Compound; System; Theory; Remark; Isotropic hyperfine coupling constant of ¹⁷⁷Hf [MHz]; ¹⁷⁷Hf anisotropic hyperfine parameter b (A∥ = a + 2b) [MHz]
monoclinic HfO2; Hf-site Si adjacent to O-site C, charge -1, spin 1/2, on the O site with 4 Hf at a mean 2.20 Å, about C1 symmetry, nucleus: Hf with 6 O at 2.05 to 2.30 Å and 1 C at 2.51 Å, 2.51 Å from the atom with the most spin; PBEsol on HSE06 geometries; "this charge is never the stable one; the isotropic part lacks core polarization"; 18.1; 2.49